Calculated properties

LiPbB5O10 (P21/c), (11-1) surface by DFT-r2SCAN => surface energy 0.8 J/m²